First-principles data

2×1 reconstruction of the Si<sub>0.5</sub>Ge<sub>0.5</sub> (100) surface terminated with one hydrogen per dimerized atom, reaction Ru(dmbd)(CO)3 → Ru(dmbd)(CO)2* + CO (Ru(dmbd)(CO)3 = tricarbonyl(2,3-dimethylbutadiene)ruthenium), 1.22 nm² cell, gas at 10 Pa by transition-state theory on HSE06-D3(BJ)//r²SCAN+rVV10 (remark: r2SCAN+rVV10 missed its lab check on sticking probabilities; one random arrangement of the alloy; with estimated vibrations) => Arrhenius activation energy referenced to the adsorbed state at 250 °C 1.64 eV, log10 of the forward rate constant from the adsorbed state (s⁻¹) at 250 °C -2.0, log10 of the rate constant of the reverse reaction in s⁻¹ at 250 °C 3.9, log10 of the reaction probability at 250 °C -14.1
amorphous HfO<sub>2</sub> with 6.7 OH/nm², reaction [C4H10O3Si]H* + Hf(NMe2)4 → [C4H10O3Si]Hf(NMe2)3* + HNMe2 (Hf(NMe2)4 = tetrakis(dimethylamido)hafnium) at a full inhibitor layer of butyltrihydroxysilane (bound by Si(nBu)(OH)3 + OH* → SiC4H11O3* + H2O; 4.2 per nm²), 1.19 nm² cell by r²SCAN+rVV10 (remark: one patch of a glass that a learned potential made; the reference layer relaxed to a lower form) => Bader charge of the reacting O atom at the transition state -1.57 e, Bader charge of the reacting H atom at the transition state 0.50 e, Bader charge of the reacting Hf atom at the transition state 2.40 e, Bader charge of the reacting N atom at the transition state -1.23 e
clean TiN(100) surface, tricarbonyl(1,3-cyclohexadiene)ruthenium adsorbed on a full inhibitor layer of trimethoxy(propyl)silane (bound by Si(nPr)(OMe)3 → SiC5H13O2* + CH3O*; 1.7 per nm²), less one molecule per cell,, 1.78 nm² cell by r²SCAN+rVV10 (remark: not checked against measurements) => molecular adsorption energy (negative if bound) -1.07 eV
amorphous SiO<sub>2</sub> with 4.1 OH/nm², tris(tert-butoxy)(hydroxy)silane adsorbed on a full inhibitor layer of (dimethylamino)trimethylsilane (bound by SiMe3(NMe2) + H* → SiC3H9* + C2H7N; 2.8 per nm²), 1.45 nm² cell by transition-state theory on r²SCAN+rVV10 (remark: not checked against measurements; one patch of a glass that a learned potential made; the slab has a lower form; with estimated vibrations) => log10 of the first-order rate constant for molecular desorption in s⁻¹ at 150 °C 12.2
bare W(110) surface, reaction C7H18NO2Si* → C3H8N* + C4H10O2Si* at a full inhibitor layer of (3-aminopropyl)triethoxysilane (bound by APTES → SiC7H18NO2* + C2H5O*; 1.3 per nm²), 1.48 nm² cell by RPBE//r²SCAN+rVV10 (remark: r2SCAN+rVV10 missed its lab check on layers' densities and losses; the products may lie far above their lowest places) => heat of reaction at the DFT energy level (ΔE), to adsorbed products 0.05 eV
bare Cu(111) surface, reaction C4H7O2* → C4H7O* + O* at a full inhibitor layer of butanoic acid (bound by nPrCOOH → C4H7O2* + ½ H2; 6.1 per nm²), 1.48 nm² cell by transition-state theory on rev-vdW-DF2//r²SCAN+rVV10 (remark: r2SCAN+rVV10 missed its lab check on layers' densities and losses; with estimated vibrations) => log10(k<sub>f</sub>/s⁻¹) at 250 °C -7.5
bare Mo(110) surface, Si(NCO)4 adsorbed on a full inhibitor layer of (dimethylamino)trimethylsilane (bound by SiMe3(NMe2) → SiC5H14N* + ½ H2; 2.0 per nm²), 1.54 nm² cell by rev-vdW-DF2//r²SCAN+rVV10 (remark: not checked against measurements; it binds more strongly between the inhibitors) => molecular adsorption energy (negative if bound) -0.50 eV
bare Ru(0001) surface, H2 adsorbed on a full inhibitor layer of (diethylamino)trimethylsilane (bound by SiMe3(NEt2) → SiC7H18N* + ½ H2; 1.9 per nm²), 1.57 nm² cell, gas at 10 Pa by transition-state theory on rev-vdW-DF2//r²SCAN+rVV10 (remark: r2SCAN+rVV10 missed its lab check on layers' densities and losses; includes a rearrangement of the surface; the adsorbed molecule has a nearly broken bond) => log10 of the equilibrium fractional coverage of the molecular (non-dissociated) precursor state at 250 °C, ignoring its reactions -10.2
amorphous Si<sub>3</sub>N<sub>4</sub> with 4.3×10¹⁴ cm⁻² NH<sub>2</sub> and 4.3×10¹⁴ cm⁻² NH, bis(acetylacetonato)dicarbonylruthenium adsorbed, 2.33 nm² cell by rev-vdW-DF2//r²SCAN+rVV10 (remark: not checked against measurements; one patch of a glass that a learned potential made; the slab has a lower form) => molecular adsorption energy (negative if bound) -0.86 eV
hydroxylated m-ZrO<sub>2</sub>(-111) with 4.5 × 10¹⁴ bridging OH/cm², reaction O-H* + MoCl5 → O-MoCl4* + HCl at a full inhibitor layer of trimethoxy(propyl)silane (bound by Si(nPr)(OMe)3 + H* → SiC5H13O2* + CH4O; 2.3 per nm²), less one molecule per cell,, 1.33 nm² cell, gas at 10 Pa by transition-state theory on r²SCAN+rVV10 (remark: not checked against measurements; other bonds change too; with estimated vibrations) => log10 of the net turnover frequency in s⁻¹ at 250 °C, neglecting competing reactions 4.1, log10 of the net turnover frequency in s⁻¹ at 400 °C, neglecting competing reactions 4.1, log10 of the net turnover frequency in s⁻¹ at 550 °C, neglecting competing reactions 4.0